Simulation summary

compound  system  functional  remark  energy of the P interstitial/interstitialcy relative to the lowest-energy P configuration there [eV]
P transport along the coincidence interface of Ir(111) with SiO2(0001) (α-quartz, O-terminated)  13:4 supercell match, relative rotation 13.9°, with the strain (-0.4% and -0.4%) applied to SiO2  DFT (PBEsol)  the same calculation in r2SCAN missed its lab check; an idealized interface; metastable, as the host can rebuild around the defect  0.00